Simulation summary

Task: estimate the LAK result for hexagonal Ti4ZnInN2 (space group P-6m2) (uniaxial strain ∥ [1-100]: -2%).
Answer: density of states within about 0.2 eV of the Fermi energy 0.449 states/eV per atom

Q: What does BEEF-vdW give for tetragonal VAu (space group P4/nmm) (pressure: 16 GPa)?
A: The density of states within about 0.2 eV of the Fermi energy is 1.159 states/eV per atom, the mean magnitude of the group velocity on the Fermi surface is 2.554 10⁵ m/s, the spin polarization near the Fermi level is 5.09 % and the maximum local spin moment is 0.255 μ_B.

Q: What does r2SCAN+rVV10 give for CuFeSe2 (space group P-4m2) (on the lattice of MnFeSe2)?
A: The density of states within about 0.2 eV of the Fermi energy is 0.577 states/eV per atom, the mean magnitude of the group velocity on the Fermi surface is 3.211 10⁵ m/s, the spin polarization near the Fermi level is -23.17 % and the maximum local spin moment is 3.182 μ_B.

Q: What does LDA give for rhombohedral Zn2RuGa3 (space group R-3m)?
A: The density of states within about 0.2 eV of the Fermi energy is 0.240 states/eV per atom.